According to DFT-PBEsol, thiogallate-type cadmium aluminum selenide (+0.8% equibiaxial strain in (001)) has an E_strain of 0.349 meV atom⁻¹ and a mean in-plane stress (negative in compression) of 0.315 GPa.
At the PET-OMat-S (machine-learned potential) level, Li3SrAlTe4 (space group P-43m) (+1% biaxial strain in the (001) plane) shows an E_strain of 0.934 meV atom⁻¹ and a mean in-plane stress (negative in compression) of 0.469 GPa.
At the PET-OMat-S (machine-learned potential) level, InGaPAs (space group P3m1) (-3% uniaxial strain along [0001]) shows an E_strain of 8.261 meV atom⁻¹ and an applied uniaxial stress (σ > 0 for tension) of -3.544 GPa.
At the PBE+D3 level, luzonite-type InGa3As4 (-2.4% equibiaxial strain in (001)) (remark: doubtful: it includes the strain energy of another functional's geometry) shows an E_strain of 15.71 meV atom⁻¹.
According to PET-OMAD-S+D3(BJ) (machine-learned potential), CdHg3Br8 (space group P-42m) (+1% biaxial strain in the (001) plane) has an E_strain of 0.274 meV atom⁻¹ and a mean in-plane stress (negative in compression) of 0.153 GPa.
According to Stillinger-Weber (force field), Hg2ZnTe3 (space group Imm2, orthorhombic) (ε = -2.25% along [100], all other strain components zero) has an E_strain of 3.712 meV atom⁻¹ and an applied uniaxial stress (σ > 0 for tension) of -1.630 GPa.
According to EAM (force field), FeCoPtNi (space group Pmmm, orthorhombic) ([001]–[010] shear strain: +5.4%) has an E_strain of 9.378 meV atom⁻¹ and a τ_shear of 4.790 GPa.
At the PBE+D3(BJ) level, CuGaBr4 (space group C2/m) (-1% uniaxial strain along [010]) shows an E_strain of 0.611 meV atom⁻¹.
According to GFN1-xTB (tight binding), hcp copper (space group P63/mmc, hexagonal) (+1% axial strain in the [11-20] direction) has an E_strain of 0.110 meV atom⁻¹ and an applied uniaxial stress (σ > 0 for tension) of 0.541 GPa.
According to DFT-PBEsol, Mg3Se2Te (space group P3m1, trigonal) (+0.75% equibiaxial strain in (0001)) has an E_strain of 0.554 meV atom⁻¹ and a mean in-plane stress (negative in compression) of 0.484 GPa.
At the EAM (force field) level, Fe4Co3Pt (space group P4/mmm, tetragonal) (-2% equibiaxial strain in (100)) shows an E_strain of 4.717 meV atom⁻¹ and a mean in-plane stress (negative in compression) of -3.179 GPa.
At the MACE-MPA-0+D3(BJ) (machine-learned potential) level, CdCl2-type NiCl2 (space group R-3m) (-4.5% biaxial strain in the (0001) plane) shows an E_strain of 40.80 meV atom⁻¹ and a mean in-plane stress (negative in compression) of -7.543 GPa.
At the MACE-MPA-0 (machine-learned potential) level, an atomically thin sheet of gallium monotelluride (biaxially strained in plane by -2.4%) shows an E_strain of 9.704 meV atom⁻¹ and a mean normal membrane stress (tension positive) of -1.825 N/m.
According to PET-OMat-S+D3(BJ) (machine-learned potential), LiNbO3-type zinc metagermanate (+1% equibiaxial strain in (10-10)) has an E_strain of 2.024 meV atom⁻¹ and a mean in-plane stress (negative in compression) of 3.297 GPa.
At the SevenNet-l3i5 (machine-learned potential) level, Si3CGe2 (space group Imm2, orthorhombic) (+1.5% equibiaxial strain in (001)) (remark: doubtful: it relaxed to a cell whose proportions differ from the given one's by over 8%) shows an E_strain of 2.873 meV atom⁻¹ and a mean in-plane stress (negative in compression) of 1.736 GPa.
At the SevenNet-l3i5 (machine-learned potential) level, Fe2PtPdNi8 (space group Pm, monoclinic) (ε = -4.5% along [001], all other strain components zero) shows an E_strain of 24.70 meV atom⁻¹ and an applied uniaxial stress (σ > 0 for tension) of -16.32 GPa.
According to DFT (r2SCAN), Na2CO3 (space group C2/m) (-1.5% biaxial strain in the (001) plane) has an E_strain of 2.075 meV atom⁻¹ and a mean in-plane stress (negative in compression) of -2.025 GPa.
At the PET-OMat-S+D3(BJ) (machine-learned potential) level, ZrSn3S8 (space group R-3m) (-0.75% biaxial strain in the (0001) plane) shows an E_strain of 0.807 meV atom⁻¹ and a mean in-plane stress (negative in compression) of -0.769 GPa.
At the DFT-PBE level, BaSr2Ti2SnO9 (space group P3m1, trigonal) (+3% equibiaxial strain in (11-20)) shows an E_strain of 16.30 meV atom⁻¹ and a mean in-plane stress (negative in compression) of 6.287 GPa.
At the PBE+D3(BJ) level, 3R-MoSSe (-2% equibiaxial strain in (0001)) shows an E_strain of 11.88 meV atom⁻¹ and a mean in-plane stress (negative in compression) of -5.349 GPa.
According to SevenNet-0 (machine-learned potential), MnPtNi2 (space group Pmm2, orthorhombic) ((010) in-plane biaxial strain of -2.4%, no out-of-plane cell relaxation) has an E_strain of 18.25 meV atom⁻¹ and a mean in-plane stress (negative in compression) of -10.45 GPa.
According to PET-OMat-S (machine-learned potential), NaLiMn4S8 (space group F-43m) (+1% biaxial strain in the (110) plane) has an E_strain of 0.470 meV atom⁻¹ and a mean in-plane stress (negative in compression) of 0.489 GPa.
At the PET-MAD-S 1.6 (machine-learned potential) level, hexagonal molybdenum monophosphide (-2.4% equibiaxial strain in (0001)) shows an E_strain of 18.36 meV atom⁻¹ and a mean in-plane stress (negative in compression) of -8.715 GPa.
At the MACE-MPA-0 (machine-learned potential) level, CsRbCl2 (space group P-3m1, trigonal) ((0001) in-plane biaxial strain of +3%, no out-of-plane cell relaxation) shows an E_strain of 4.270 meV atom⁻¹ and a mean in-plane stress (negative in compression) of 0.541 GPa.